HSE06 gives LaAg<sub>4</sub>Zn (space group Cmmm, orthorhombic) a bulk modulus of 74 GPa.
HSE06 predicts that Al<sub>2</sub>B (space group R-3m, rhombohedral) has a density of states within about 0.2 eV of the Fermi level of 0.239 states/eV per atom.
r²SCAN gives TaTiGe (space group P-62m) (remark: doubtful) a resistivity from phonons at 300 K (in the basal plane) of 115.8 μΩ cm, a resistivity from phonons at 300 K (along c) of 186.3 μΩ cm, an electron-phonon coupling constant λ of 0.440 and an electrons' mean free path at 300 K of 2.362 nm.
optB88-vdW predicts that In4SSe5 (space group C2/m) has a density of states within about 0.2 eV of the Fermi level of 0.113 states/eV per atom.
SCAN+rVV10 predicts that CaF2-type CoSi<sub>2</sub> ((110) in-plane biaxial strain of +3%) has a density of states within about 0.2 eV of the Fermi level of 0.338 states/eV per atom, a mean Fermi velocity of 7.397 10⁵ m/s, an energy relative to the unstrained cell of 18.28 meV/atom and a mean in-plane stress, positive in tension of 7.052 GPa.
PBEsol+DMFT predicts that Pt<sub>2</sub>Pd<sub>2</sub>Mg (space group Immm, orthorhombic) has a largest lasting moment of a d shell in the paramagnet of 0.047 μB, a largest instantaneous moment of a d shell of 0.672 μB and a mass enhancement of the quasiparticles of 1.042.
BEEF-vdW gives GeSe (space group R-3m, rhombohedral) (remark: doubtful: it relaxed to a cell whose proportions differ from the given one's by over 8%) a lowest optical phonon at the zone centre (negative if imaginary) of 46.63 cm⁻¹.
HISS predicts that WAl<sub>5</sub> (space group R32, rhombohedral) (uniaxially strained by +1.2% along [1-100]) (remark: without LO-TO splitting) has a highest zone-center phonon of 420 cm⁻¹.
HSE06 predicts that YHf<sub>2</sub>N<sub>3</sub> (space group P-3m1, trigonal) has a lowest optical phonon at the zone centre (negative if imaginary) of 103.7 cm⁻¹.
MACE-MPA-0 (machine-learned potential) gives PbTa<sub>2</sub>O<sub>6</sub> (space group C2/m, monoclinic) a shear modulus (Hill average) of 46.01 GPa, a Young's modulus (Hill average) of 120.2 GPa, a Poisson's ratio (Hill average) of 0.306, a longitudinal speed of sound in a polycrystal of 4.540 km/s, a transverse speed of sound in a polycrystal of 2.401 km/s and an elastic Debye temperature of 321.3 K.
HSE06 predicts that In<sub>3</sub>Ga<sub>2</sub>Al<sub>2</sub>As<sub>7</sub> (space group R3m, rhombohedral) has a computed smallest direct gap of 0.965 eV.
PET-OMAD-S (machine-learned potential) gives Sc<sub>3</sub>OsRuAu (space group I4/mmm, tetragonal) a shear modulus (Hill average) of 57.51 GPa, a Young's modulus (Hill average) of 151.2 GPa, a highest zone-centre vibration of the computed cell of 320.7 cm⁻¹, an energy of mixing from Sc3Ru2Au and Sc3Os2Au in the P4/mmm structure of 1.480 meV/atom, a Poisson's ratio (Hill average) of 0.315 and a longitudinal speed of sound in a polycrystal of 4.557 km/s.
PBEsol gives BaRhGa3 (space group I4mm) a density of states within about 0.2 eV of the Fermi level of 0.603 states/eV per atom, a shear modulus (Hill average) of 25.16 GPa, a Young's modulus (Hill average) of 67.15 GPa, an elastic constant C11 of 103.4 GPa, an elastic constant C12 of 30.99 GPa and an elastic constant C13 of 59.91 GPa.
r²SCAN gives Mg<sub>2</sub>YCo<sub>2</sub> (space group I4/mmm, tetragonal) a formation energy of 0.1 eV per atom.
optB88-vdW gives fluorite-type AuIn<sub>2</sub> (uniaxially strained by +0.75% along [110]) a lowest optical phonon at the zone centre (negative if imaginary) of 106.5 cm⁻¹.
TASK predicts that HfZr<sub>2</sub>O<sub>6</sub> (space group P-31m, trigonal) has a computed smallest direct gap of 4.928 eV.